Computed values

compound; case; method; remark; result
α-cristobalite SiO2(101) surface with 4.9 single silanol groups per nm²; "O atom (in C13H17HfO4; bonded to C and O; one of 2 alike) of the adsorbed product of the step O-Hf(MeCp)2(OMe)* + O3 → O-Hf(MeCp)(OMe)(MeCpO3)* (earlier: Hf(MeCp)2Me(OMe) binds at O-H and loses Me as CH4), adsorbed at an areal density of 0.61/nm²"; r2SCAN ΔSCF on r2SCAN+rVV10 geometries; "not checked against measurements; the product may have lower forms"; initial-state contribution to the O 1s core-level shift relative to O bonded to O in gas-phase O3 -0.89 eV
amorphous HfO2 with 6.7 OH per nm²; O atom (bonded to C) of intact adsorbed CO, coverage 0.84 per nm²; r2SCAN ΔSCF on r2SCAN+rVV10 geometries; "not checked against measurements; one small patch, and a learned potential made the glass"; O 1s initial-state shift vs. C-bound O in CO(g) 0.35 eV
α-Al2O3 (0001) (hydroxylated, bridging OH: 15.3 nm⁻²); "O atom (in F4HMoO; bonded to H and Mo; accepting 2 H bonds from O) of the adsorbed product of the step O-MoF5* + H2O → O-MoF4(OH)* + HF (earlier: MoF6 binds at O-H and loses F as HF), adsorbed at an areal density of 0.73/nm²"; r2SCAN ΔSCF on r2SCAN+rVV10 geometries; "not checked against measurements; the product may have lower forms"; initial-state contribution to the O 1s core-level shift relative to O bonded to 2 H in gas-phase H2O 0.29 eV
(111)Si/SiO2 structure; "O atom (bonded to 2 Si at 1.63 to 1.66 Å with an angle of 140°; 3.9 Å from the defect's centre; 0.8 Å into the amorphous SiO2 from the interface) at a Si dangling bond (backed by three Si, a centre of the Pb family) (charge 0; spin moment 1 μB; 0.9 Å into the Si from the interface) in a stack"; PBEsol ΔSCF on HSE06 geometries; "atoms' shifts narrowly missed their lab check; one small model of the interface"; "O 1s binding-energy shift excluding final-state screening, vs. the same atom with no defect -0.02 eV; final-state contribution to the O 1s core-level shift relative to the same atom without the defect -0.01 eV"